Simulation summary

otherwise H-covered Ge(001)-2×1, reaction AsH2C(CH3)3(g) → AsHC(CH3)3* + H* (dissociative adsorption) at the two atoms of one dimer (bare Ge and bare Ge), 2.56 nm² cell
functional: r2SCAN+rVV10
d(As–Ge) at the TS (bond formed): 2.44 Å
d(H–Ge) at the TS (bond formed): 2.12 Å
d(As–H) at the TS (bond cleaved): 1.66 Å
ν_i(TS), lower bound: 687 1/cm

clean Si(001)-2×1, with its top two layers of Ge, reaction AsH3(g) → AsH2* + H* (dissociative adsorption) at the two atoms of one dimer (bare Ge and bare Ge), 2.36 nm² cell
functional: r2SCAN+rVV10
d(As–Ge) at the TS (bond formed): 2.47 Å
d(H–Ge) at the TS (bond formed): 1.99 Å
d(As–H) at the TS (bond cleaved): 1.71 Å
ν_i(TS), lower bound: 859 1/cm